* a-In-Zn-O (cation ratio In:Zn = 1:1), O atom (bonded to 3 In; 1.60 Å from the defect) at an O vacancy holding two H (charge +2; as one H on metal and a hydroxyl; the missing O was bonded to 2 In and 1 Zn; nearest metals Zn at 1.9 Å, In at 2.0 Å, In at 2.3 Å, In at 3.2 Å and In at 3.4 Å): LAK on r²SCAN geometries (remark: such values missed their lab check; a learned potential made the glass) quadrupole coupling C_Q of ¹⁷O 3.76 MHz
* reduced-density amorphous InGaZnO4 (ρ = 5.24 g cm⁻³), O atom (bonded to 3 Zn; 3.30 Å from the defect) at an O vacancy holding one H (charge -1; as H on metal; the missing O was bonded to 1 Ga and 2 Zn; nearest metals Zn at 1.6 Å, Ga at 1.7 Å, Zn at 2.1 Å, Zn at 2.8 Å and Zn at 3.7 Å): HSE06 on r²SCAN geometries (remark: such values missed their lab check; a learned potential made the glass; it may ionize in a larger cell; metals trap two of the electrons, and in HSE06 such forms are almost never as stable as charge +1) quadrupole coupling C_Q of ¹⁷O 3.87 MHz
* non-crystalline In–Ga–Zn oxide with [In]:[Ga]:[Zn] = 1:2:1, O atom (bonded to 2 Ga and 1 Zn at 1.84 to 1.99 Å), defect-free, melt-quenched sample 1: r2SCAN (remark: such values missed their lab check; a learned potential made the glass) quadrupole coupling C_Q of ¹⁷O 5.17 MHz, field-gradient asymmetry η 0.46
* a-In-Ga-O (cation ratio In:Ga = 1:5), O atom (bonded to 3 In at 2.06 to 2.09 Å), defect-free, melt-quenched sample 1: HSE06 on r²SCAN geometries (remark: such values missed their lab check; a learned potential made the glass) quadrupole coupling C_Q of ¹⁷O 5.96 MHz
* a-Ga-Zn-O (cation ratio Ga:Zn = 5:1), O atom (of a hydroxyl; neighbours Ga at 1.92 Å (which has 4 O), Ga at 2.17 Å (4 O); H at 0.974 Å; 0.97 Å from the defect) at interstitial H (charge -1; as a hydroxyl; nearest metals Ga at 2.3 Å, Zn at 2.4 Å, Ga at 2.5 Å, Ga at 2.6 Å and Ga at 2.7 Å): r2SCAN (remark: such values missed their lab check; a learned potential made the glass; metals trap two of the electrons, and in HSE06 such forms are almost never as stable as charge +1; includes a lasting rearrangement of the glass; the sign means little, as η is near 1) quadrupole coupling C_Q of ¹⁷O 6.25 MHz, field-gradient asymmetry η 0.99
* non-crystalline In–Ga–Zn oxide with [In]:[Ga]:[Zn] = 1:1:2, O atom (bonded to 2 Ga and 1 Zn at 1.82 to 1.91 Å), defect-free, melt-quenched sample 1: LAK on r²SCAN geometries (remark: such values missed their lab check; a learned potential made the glass) quadrupole coupling C_Q of ¹⁷O 5.59 MHz
* non-crystalline In–Ga–Zn oxide with [In]:[Ga]:[Zn] = 2:3:1, O atom (bonded to 1 In and 2 Ga; 2.45 Å from the defect) at interstitial H (charge -1; as H on metal; nearest metals Ga at 1.6 Å, Zn at 1.7 Å, Ga at 2.5 Å, Ga at 3.0 Å and In at 3.0 Å): r2SCAN (remark: such values missed their lab check; a learned potential made the glass; usually not the lowest form at this charge; includes a lasting rearrangement of the glass) quadrupole coupling C_Q of ¹⁷O 5.48 MHz, field-gradient asymmetry η 0.80
* a-In-Ga-O (cation ratio In:Ga = 3:1), O atom (bonded to 2 In and 1 Ga at 1.85 to 2.14 Å), defect-free, melt-quenched sample 2: r²SCAN with semicore states (remark: such values missed their lab check; a learned potential made the glass) quadrupole coupling C_Q of ¹⁷O 3.77 MHz
* non-crystalline In–Ga–Zn oxide with [In]:[Ga]:[Zn] = 2:2:1, O atom (bonded to 1 In, 1 Ga and 1 Zn at 1.81 to 2.10 Å), defect-free, melt-quenched sample 2: HSE06 on r²SCAN geometries (remark: such values missed their lab check; a learned potential made the glass; the sign means little, as η is near 1) quadrupole coupling C_Q of ¹⁷O -5.35 MHz
* non-crystalline In–Ga–Zn oxide with [In]:[Ga]:[Zn] = 3:1:2, O atom (bonded to 2 In and 1 Ga at 1.86 to 2.22 Å), defect-free, melt-quenched sample 2: r2SCAN (remark: such values missed their lab check; a learned potential made the glass) quadrupole coupling C_Q of ¹⁷O 4.48 MHz, field-gradient asymmetry η 0.76
* non-crystalline In–Ga–Zn oxide with [In]:[Ga]:[Zn] = 1:3:6, O atom (bonded to 1 Ga and 3 Zn; 3.81 Å from the defect) at interstitial H (charge -1; as a hydroxyl; nearest metals Zn at 2.4 Å, Zn at 2.4 Å, In at 2.6 Å, Zn at 2.7 Å and Zn at 2.7 Å): r2SCAN (remark: such values missed their lab check; a learned potential made the glass; metals trap two of the electrons, and in HSE06 such forms are almost never as stable as charge +1) quadrupole coupling C_Q of ¹⁷O -2.15 MHz, field-gradient asymmetry η 0.32
* a-In-Zn-O (cation ratio In:Zn = 1:3), O atom (bonded to 1 In and 3 Zn; 3.07 Å from the defect) at an O vacancy (charge 0; the missing O was bonded to 2 In and 2 Zn; nearest metals Zn at 1.6 Å, In at 2.0 Å, Zn at 2.2 Å, In at 2.6 Å and Zn at 2.7 Å): HSE06 on r²SCAN geometries (remark: such values missed their lab check; a learned potential made the glass; it may ionize in a larger cell) quadrupole coupling C_Q of ¹⁷O 1.10 MHz
* non-crystalline In–Ga–Zn oxide with [In]:[Ga]:[Zn] = 5:1:3, O atom (bonded to 4 In; 2.92 Å from the defect) at interstitial H (charge +1; as a hydroxyl; nearest metals Zn at 2.4 Å, In at 2.6 Å, Ga at 2.6 Å, In at 2.8 Å and In at 3.1 Å): r2SCAN (remark: such values missed their lab check; a learned potential made the glass) quadrupole coupling C_Q of ¹⁷O -0.79 MHz, field-gradient asymmetry η 0.58
* non-crystalline In–Ga–Zn oxide with [In]:[Ga]:[Zn] = 3:2:1, O atom (bonded to 2 In, 1 Ga and 1 Zn; 3.86 Å from the defect) at interstitial H (charge -1; as H on metal; nearest metals In at 1.7 Å, In at 2.0 Å, Ga at 2.6 Å, Ga at 2.7 Å and Ga at 3.5 Å): LAK on r²SCAN geometries (remark: such values missed their lab check; a learned potential made the glass; usually not the lowest form at this charge) quadrupole coupling C_Q of ¹⁷O -1.98 MHz
* non-crystalline In–Ga–Zn oxide with [In]:[Ga]:[Zn] = 10:1:1, O atom (bonded to 3 In; to 4 In without the defect; 2.63 Å from the defect) at interstitial H (charge -1; as a hydroxyl; nearest metals In at 2.6 Å, Zn at 2.6 Å, In at 2.7 Å, In at 2.8 Å and Zn at 2.9 Å): r2SCAN (remark: such values missed their lab check; a learned potential made the glass; it may ionize in a larger cell; metals trap two of the electrons, and in HSE06 such forms are almost never as stable as charge +1) quadrupole coupling C_Q of ¹⁷O 4.98 MHz, field-gradient asymmetry η 0.28
* amorphous In-Ga-Zn oxide (In:Ga:Zn = 4:2:3), O atom (bonded to 1 In, 1 Ga and 1 Zn; 3.04 Å from the defect) at an O vacancy (charge +2; the missing O was bonded to 3 In and 1 Ga; nearest metals In at 2.0 Å, In at 2.4 Å, In at 2.7 Å, Ga at 2.9 Å and In at 3.2 Å): LAK on r²SCAN geometries (remark: such values missed their lab check; a learned potential made the glass) quadrupole coupling C_Q of ¹⁷O 6.90 MHz